Computed values

[rev-vdW-DF2//r2SCAN+rVV10] bare tungsten(110), tris(dimethylamino)silane adsorbed on a full inhibitor layer of aniline (bound by aniline → C6H6N* + ½ H2; 2.0 per nm²), less one molecule per cell,, 1.48 nm² supercell (remark: not checked against measurements): molecular adsorption energy, E(surface + molecule) − E(surface) − E(molecule) = -1.38 eV
[LAK] orthorhombic IrSi (remark: not checked against measurements; the lattice has imaginary phonons at 295 K in one or more functionals): a-axis ρ₀λ figure of merit in the constant-mean-free-path approximation = 72.9 ×10⁻¹⁶ Ω m², ρ₀λ product along b (constant mean free path approximation) = 8.26 ×10⁻¹⁶ Ω m², (ρ₀λ)_c, constant mean free path = 25.9 ×10⁻¹⁶ Ω m², ρλ averaged over directions at constant λ = 17.3 ×10⁻¹⁶ Ω m²
[transition-state theory on PBEsol with r2SCAN+rVV10's prefactor] a single Cu adatom on Ru(0001) with Pd in a quarter of its top layer (remark: not checked against measurements; the added element's arrangement is assumed): single-path hopping rate in the most favorable direction at 25 °C = 7.3e+06 s⁻¹, single-path hopping rate in the most favorable direction at 100 °C = 9.1e+07 s⁻¹, single-path hopping rate in the most favorable direction at 250 °C = 1.6e+09 s⁻¹, single-path hopping rate in the most favorable direction at 400 °C = 7.9e+09 s⁻¹
[r2SCAN+rVV10] RuO₄/m-HfO₂(1̄11), hydroxylated (terminal OH: 2.3 nm⁻², bridging OH: 2.3 nm⁻², H₂O: 2.3 nm⁻²), 0.76 intact molecules per nm² (remark: a bond of the surface opens): net charge of the adsorbed species by Bader partitioning = -0.33 e, E_vac(after adsorption) − E_vac(before adsorption) = 0.21 eV
[r2SCAN+rVV10] Ta,N-codoped polar orthorhombic ZrO₂ (Pca2₁) with Ta on 6.25% of cation sites and N on 3.12% of anion sites, zero stress, single Zr₃₀Ta₂O₆₂N₂ SQS, single domain, axis 1 ∥ long axis, axis 3 ∥ P (fluorite reference) (remark: not checked against measurements): C11 = 373 GPa, C22 = 392 GPa, C33 = 386 GPa, C23 = 129 GPa, C13 = 109 GPa, C12 = 142 GPa
[RPBE//rev-vdW-DF2] reaction Rh(acac)(CO)2* → Rh(CH3C(O)CHC(CH2)O)(CO)2* + H* on Rh(211), acac: acetylacetonate: activation energy (Ea) relative to the adsorbed reactant state = 0.84 eV, apparent activation energy relative to the gas-phase reactant = -0.84 eV
[PBE0-D3(BJ)//ωB97X-D3(BJ)] gas-phase dissociative electron attachment e⁻ + SnH(OMe) → Sn(OMe) + H⁻ (remark: not checked against measurements): minimum energy thermochemically required for the reaction at 0 K = 1.99 eV
[DFT-r2SCAN] amorphous indium gallium zinc oxide with an atomic ratio of In:Ga:Zn = 5:1:6, O atom (bonded to 2 In and 2 Zn at 2.02 to 2.20 Å), defect-free, melt-quenched sample 4 (remark: such values missed their lab check; a learned potential made the glass): ¹⁷O NMR quadrupolar coupling parameter C_Q = -3.41 MHz, ηQ = 0.45
[PBEsol on HSE06 geometries] diamond (C), nearest-neighbor Cᵢ–Cᵢ pair, charge -1, spin 1/2, about C1 symmetry, nucleus: C with 3 C at 1.36 to 1.43 Å, part of the defect, 2.21 Å from the atom with the most spin: isotropic HFCC for ¹³C = 123 MHz, b(¹³C) (where A∥ = a + 2b) = 24.6 MHz, net spin within the atom's Voronoi cell = 0.215 electrons
[DFT-r2SCAN] Ag (No. 225), isolated [111] nanowire with a diameter of 0.77 nm, made, periodic cell containing 19 atoms (remark: this method missed its lab check on elements' work functions; may not be converged in k-points): work function = 4.22 eV
[rev-vdW-DF2] bilayer of α-In2Se3-type Ga2Se3 (fourfold side down) on α-In2Se3-type Ga2Se3 (fourfold side up) sliding from AcBbA BcCaB to AcBbA CaAbC stacking, stacking listed bottom to top, anions in uppercase (remark: not checked against measurements): lattice constant a (taken from the isolated layer and kept fixed) = 3.808 Å, change in the electrostatic potential rise from the vacuum below to the vacuum above = 50.0 mV, half the magnitude of the change in 2D out-of-plane polarization on switching = 0.221 pC/m, C11 component of the monolayer's 2D stiffness tensor = 83.9 N/m, C12 component of the monolayer's 2D stiffness tensor = 37.5 N/m
[r2SCAN on r2SCAN+rVV10 geometries] bare Al(111), Cl atom (bonded to 2 Al of the surface) of the adsorbed product of the step MoCl4* → MoCl3* + Cl* (earlier: MoCl5 dissociates at its bond to Cl), coverage 0.91 per nm² (remark: the product may have lower forms): ground-state q_Bader(Cl) = -0.89 e, q_Bader(Cl) with the core hole (hole charge included) = -0.19 e, Bader electrons gained by the adsorbate upon core-hole creation (overestimates the charge transfer) = 0.39
[DFT-r2SCAN] amorphous InGaZnO4 (cooled at 3 K/ps), O atom (neighbours Zn at 1.94 Å (which has 4 O), Zn at 1.97 Å (4 O), Zn at 2.04 Å (4 O), In at 2.08 Å (5 O); 2.96 Å from the defect) at an O vacancy holding one H (charge +1; as H on metal; the missing O was bonded to 3 In; nearest metals In at 2.1 Å, In at 2.1 Å, In at 2.2 Å, Zn at 2.9 Å and Ga at 3.4 Å) (remark: such values missed their lab check; a learned potential made the glass; the sign means little, as η is near 1): ¹⁷O NMR quadrupolar coupling parameter C_Q = -2.43 MHz, ηQ = 1
[DFT-r2SCAN] amorphous indium-zinc oxide (1:1 In:Zn), In atom (bonded to 5 O and 1 H; to 6 O without the defect; 2.01 Å from the defect) at an O vacancy holding two H (charge +2; as one H on metal and a hydroxyl; the missing O was bonded to 4 In; nearest metals In at 2.0 Å, In at 2.1 Å, In at 2.4 Å, In at 2.6 Å and In at 3.5 Å) (remark: such values missed their lab check, which had only other elements; a learned potential made the glass; the sign means little, as η is near 1): ¹¹⁵In quadrupolar coupling constant C_Q = 95 MHz, ηQ = 0.93
[r2SCAN+rVV10//rev-vdW-DF2] reaction Si₂H₆* + F* → SiH₃SiH₂* + HF* on Si-terminated C54-TiSi₂(111) (remark: not checked against measurements): ΔE of reaction with adsorbates at infinite separation = 0.90 eV
[CCSD(T)//ωB97X-D3(BJ)] gas-phase EI fragmentation pathway RuS₃ + e⁻ → RuS₂ + S⁺ + 2e⁻ (remark: not checked against measurements; some of this molecule's thresholds have a large triples correction; a ground state's spin is unsure): minimum energy thermochemically required for the reaction at 0 K = 14.34 eV